According to PBE0-D3(BJ), the gas-phase reaction cyclo[C(CH2)CHCHCHCH] → cyclo[C(CH2)CHCCHCH] + H (remark: not checked against measurements) has a ΔH_298K of reaction of 472.5 kJ/mol and a ΔrS at 298 K, 1 bar of 125 J/(mol K).